Calculated properties

| Compound | Symmetry | Method | Result |
|---|---|---|---|
| AgHgBr₃ | Cmc2₁, #36 | r2SCAN+rVV10 | mean atomic volume 29.1 A^3/atom |
| LuRhGe | Pnma | r2SCAN | average volume of lutetium atoms by Bader partitioning 14.3 Å³; average volume of rhodium atoms by Bader partitioning 20.7 Å³; average volume of germanium atoms by Bader partitioning 18.3 Å³ |